MnAlSi (I4mm) | LDA | calculated smallest direct gap: 0.798 eV